DFT-r2SCAN predicts that Al₃InSbAs₃ (P3m1, No. 156) has a density of 4.356 g cm⁻³, an average distance from each atom to its closest neighbor of 2.513 angstrom, an a of 4.166 angstrom, a lattice parameter c of 13.75 angstrom and an average distance from the In site to its 4 nearest neighbors of 2.611 angstrom. r2SCAN+D3(BJ) gives C₆Cl₄S₄ (P2₁/c, No. 14) a density of 2.031 g cm⁻³, an average distance from each atom to its closest neighbor of 1.561 angstrom, an a of 9.022 angstrom, a cell parameter along the b axis of 3.819 angstrom, a lattice parameter c of 16.38 angstrom and a β (conventional cell) of 97.71 °. DFT-HSE06 predicts that AgAu3Al4O8 (R-3m) has a density of 8.741 g cm⁻³, an average distance from each atom to its closest neighbor of 1.955 angstrom, an a of 5.804 angstrom, a lattice parameter c of 18.26 angstrom and an average distance from the Au site to its 2 nearest neighbors of 2.076 angstrom. DFT-PBEsol gives Mn₂CaSb₂ (P3̄m1, No. 164) (remark: not the ground state) a density of 5.683 g cm⁻³, an average distance from each atom to its closest neighbor of 2.702 angstrom and an average distance from the Sb site to its 4 nearest neighbors of 2.609 angstrom. DFT-PBEsol predicts that Al₂Co₂RuFeTi₂ (P4̄m2, No. 115) has a density of 7.151 g cm⁻³, an average distance from each atom to its closest neighbor of 2.509 angstrom, an a of 4.114 angstrom, a lattice parameter c of 5.823 angstrom and an average distance from the Ru site to its 8 nearest neighbors of 2.538 angstrom. DFT-r2SCAN predicts that Sc2PdCu (Fm-3m) has a density of 6.176 g cm⁻³, an average distance from each atom to its closest neighbor of 2.831 angstrom, an a of 6.538 angstrom and an average distance from the Pd site to its 8 nearest neighbors of 2.831 angstrom. DFT-PBEsol predicts that Au₅VAs (P4/mmm, No. 123) (remark: not the ground state) has a density of 14.71 g cm⁻³, an average distance from each atom to its closest neighbor of 2.755 angstrom, an a of 4.080 angstrom, a lattice parameter c of 7.536 angstrom and an Au-site bond distance averaged over the first neighbor shell of 2.890 angstrom. DFT-r2SCAN predicts that Cd₃SSeTe (Imm2, No. 44) has a density of 6.695 g cm⁻³, an average distance from each atom to its closest neighbor of 2.767 angstrom, an a of 4.034 angstrom, a cell parameter along the b axis of 5.781 angstrom, a lattice parameter c of 12.25 angstrom and an average distance from the Cd site to its 6 nearest neighbors of 2.881 angstrom. DFT-r2SCAN gives CuGeP₂ (I4̄2d, No. 122) a density of 4.432 g cm⁻³, an average distance from each atom to its closest neighbor of 2.271 angstrom, an a of 5.323 angstrom, a lattice parameter c of 10.48 angstrom and an average distance from the Cu site to its 4 nearest neighbors of 2.249 angstrom. DFT-PBEsol gives PbMoSe4 (P-1) a density of 6.859 g cm⁻³, an average distance from each atom to its closest neighbor of 2.518 angstrom, an a of 6.466 angstrom, a cell parameter along the b axis of 6.815 angstrom, a lattice parameter c of 7.662 angstrom and an average distance from the Pb site to its 6 nearest neighbors of 3.066 angstrom. DFT-r2SCAN gives PbLa₃N₂ (I4/mmm, No. 139) a density of 7.282 g cm⁻³, an average distance from each atom to its closest neighbor of 2.634 angstrom, an a of 4.902 angstrom, a lattice parameter c of 12.37 angstrom and an average distance from the Pb site to its 22 nearest neighbors of 3.945 angstrom. DFT-PBEsol predicts that Zn₂Cd₃MgTe₆ (P3m1, No. 156) has a density of 5.446 g cm⁻³, an average distance from each atom to its closest neighbor of 2.727 angstrom, an a of 4.468 angstrom, a lattice parameter c of 22.19 angstrom and an average distance from the Te site to its 4 nearest neighbors of 2.750 angstrom.